Calculated properties

crystal & space group & theory & energy of mixing from SnSi2O6 and SnTi2O6 in the C2 structure [meV/atom] \\
\hline
triclinic SnTiSiO$_{6}$ & P1 & GGA-PBE & -0.824 \\